PBEsol, fully quasi-harmonic run on W2Mo (space group P-3m1) finished: mean linear thermal expansion coefficient at 300 K (full QHA, PBEsol) = 4.7 ×10⁻⁶ K⁻¹